r2SCAN gives intermetallic BaIr2Al3 (#63) a resistivity times mean free path along worst axis of 27.2 ×10⁻¹⁶ Ω m².
r2SCAN predicts that the strontium palladium oxide Sr6Pd2O (#14) has a resistivity times mean free path along worst axis of 67.0 ×10⁻¹⁶ Ω m².